* monolayer H-terminated Si(111) (one H per top Si atom) after uptake of a further 5.2 H atoms per nm², reaction 1/2 H2(g) → H(surface), in-plane supercell area: 1.15 nm2: rev-vdW-DF2//r2SCAN+rVV10 (remark: r2SCAN+rVV10 missed its lab check on metals; a rebuilt layer, which a real surface needn't reach) mean energy change of the reaction on going from zero to this coverage 0.11 eV, mean energy of reaction for raising the coverage from 3.5 per nm² to this value -0.21 eV
* vapor-phase conversion of WO2Cl2 and Al(CH3)3 into WO2(CH3)Cl and Al(CH3)2Cl by exchange of ligands: ωB97X-D3(BJ) W-C bond length in the first product (bond formed by the reaction) 2.10 Å, W-C Mayer BO (bond formed, product 1) 1.06, W Hirshfeld charge (first product) 0.79 e, distance between the newly bonded Al and Cl atoms in the second product 2.11 Å, Mayer bond index for the Al-Cl bond formed in the second product 1.14, Al Hirshfeld charge (product 2) 0.58 e
* monoclinic HfO2 [P21/c], C on O's site, charge +1, spin 1/2, on the O site with 3 Hf at a mean 2.08 Å, about C1 symmetry: HSE06 N↑ − N↓ summed over all C atoms 0.72 electrons, N↑ − N↓ summed over all Hf atoms 0.07 electrons, N↑ − N↓ summed over all O atoms 0.21 electrons
* Ru [P63/mmc, hexagonal], point defect Ar(Ru): r2SCAN + defect scattering theory Δρ_0,avg/c in the dilute limit 11.4 μΩ cm per at.%, a-axis residual resistivity per atomic percent in the dilute limit 12.2 μΩ cm per at.%, Δρ_0,c per at.% in the dilute limit 9.59 μΩ cm per at.%
* Ir(acac)3 adsorbed on Ir(111), acac: acetylacetonate: optB88-vdW//rev-vdW-DF2 (remark: the same calculation in rev-vdW-DF2 missed its lab check on binding energies) adsorption Gibbs free energy ΔG_ads(T, p) at T = 200 °C and p = 10 Pa, harmonic approximation -0.44 eV, adsorption Gibbs free energy ΔG_ads(T, p) at T = 300 °C and p = 10 Pa, harmonic approximation -0.06 eV, adsorption Gibbs free energy ΔG_ads(T, p) at T = 400 °C and p = 10 Pa, harmonic approximation 0.33 eV
* OH* on Mo(321), periodic surface cell of 1.11 square nanometres: RPBE//rev-vdW-DF2 adsorbate formation energy averaged over the layer, 0.9 nm⁻², with chemical potentials set by H2O(g) and H2(g) -1.45 eV, adsorbate formation energy averaged over the layer, 3.6 nm⁻², with chemical potentials set by H2O(g) and H2(g) -1.43 eV, adsorbate formation energy averaged over the layer, 5.4 nm⁻², with chemical potentials set by H2O(g) and H2(g) -1.35 eV, adsorbate formation energy averaged over the layer, 7.2 nm⁻², with chemical potentials set by H2O(g) and H2(g) -1.17 eV, adsorbate formation energy averaged over the layer, 9.0 nm⁻², with chemical potentials set by H2O(g) and H2(g) -1.06 eV, adsorbate formation energy averaged over the layer, 10.8 nm⁻², with chemical potentials set by H2O(g) and H2(g) -0.94 eV
* InGaZnO4 quenched into the amorphous state at 3 K ps⁻¹, O atom (bonded to 1 In and 2 Ga at 1.83 to 2.35 Å), quenched structure 4, no defects: r2SCAN (remark: such values missed their lab check; a learned potential made the glass) nuclear quadrupole coupling constant C_Q of ¹⁷O 5.56 MHz, EFG tensor asymmetry 0.20
* amorphous In-Ga-Zn-O (In:Ga:Zn = 4:2:3), O atom (bonded to 3 In and 1 Zn; 3.95 Å from the defect) at an O vacancy (charge 0; the missing O was bonded to 4 In; nearest metals In at 2.2 Å, In at 2.2 Å, In at 2.4 Å, In at 2.4 Å and In at 3.1 Å): HSE06 on r2SCAN geometries (remark: such values missed their lab check; a learned potential made the glass) nuclear quadrupole coupling constant C_Q of ¹⁷O 3.24 MHz
* α-cristobalite SiO2(101) with 4.9 single silanols per nm², reaction O-GaMe2* + NH2 → O-GaMe(CH2)* + NH3 (hydrogen abstraction by a radical; following O-H* + GaMe3 → O-GaMe2* + CH4; the grafted Ga is bonded to one O and one OH of the surface), 1.63 nm² cell: r2SCAN+rVV10 position of the slab's highest filled level on the vacuum scale prior to the reaction step -6.75 eV, position of the initial slab's lowest empty electronic state relative to E_vac -1.49 eV, transition-state shift in the cell's outward dipole with respect to the surface before the reaction step 0.07 e Å
* wz-AlN:Ca,Ti with 16.7% Ca and 16.7% Ti as percentages of all cation sites, (0001) layer biaxially strained by +3%, one Al32Ca8Ti8N48 quasirandom cell, no configurational averaging: r2SCAN (remark: not checked against measurements) a 3.352 Å, c-axis lattice parameter 4.961 Å
* 4H-SiC(0001) with bilayer-height steps and H termination away from the reaction site, reaction C2H2(g) → C2H2* (addition to dangling bonds; one C atom bonds to the bare site) at a bare C atom at a step's edge, H adsorbed on a neighbouring C atom, 2.62 nm² slab cell: transition-state theory on ωB97M-V//r2SCAN+rVV10 with a CCSD(T) cluster correction (remark: r2SCAN+rVV10 missed its lab check on barriers) log10 r (r in s⁻¹ per free site), from the gas phase at 1 Torr and 1100 °C 2.6, log10 r (r in s⁻¹ per free site), from the gas phase at 1 Torr and 1350 °C 2.8, log10 r (r in s⁻¹ per free site), from the gas phase at 1 Torr and 1600 °C 2.9
* Rh(CO)(a) → Rh(a) + CO(a) on the (211) face of rhodium: harmonic transition-state theory on rev-vdW-DF2 (remark: this method missed its lab check on barriers) lg(k_fwd/s⁻¹) at 200 °C 10.4, lg(k_fwd/s⁻¹) at 300 °C 10.9, lg(k_fwd/s⁻¹) at 400 °C 11.2, log10 of the site-normalized backward rate constant in s⁻¹ at unit coverages, 300 °C 10.4
* O2 on unpassivated, bare Pt(111), undissociated, 0.94 molecules/nm²: vdW-DF2 shortest O(adsorbate)-Pt(surface) bond length 2.05 Å
* gas-phase dissociative ionization e⁻ + GaMe(OMe)2 → GaMe(OMe)⁺ + OCH3 + 2 e⁻: B2GP-PLYP-D3(BJ)//ωB97X-D3(BJ) (remark: not checked against measurements) 0 K thermochemical limit for the reaction 10.42 eV
* w-GaN with Zn at 6.25% of the metal sites and charge-balancing vacancies at 2.08% of the N sites, fully relaxed, single Ga45Zn3N47 SQS: r2SCAN+rVV10 effective number of nearest neighbors of Ga 3.9, average bond length of Ga 1.940 Å, effective number of nearest neighbors of Zn 3.6, average bond length of Zn 1.993 Å, effective number of nearest neighbors of N 4.0, average bond length of N 1.943 Å
* reaction Sc(acac)3(g) + 6 Al(C2H5)3(g) → Al3Sc(s) + 3 Al(C2H5)2(acac)(g) + 12 C2H4(g) + 6 H2(g), acac: acetylacetonate: RPBE//rev-vdW-DF2 (remark: this method missed its lab check, putting depositions too far uphill) reaction energy from total electronic energies 7.71 eV, reaction free energy at 200 °C with each gas at 1 bar -2.20 eV, reaction free energy at 300 °C with each gas at 1 bar -3.93 eV, reaction free energy at 400 °C with each gas at 1 bar -5.64 eV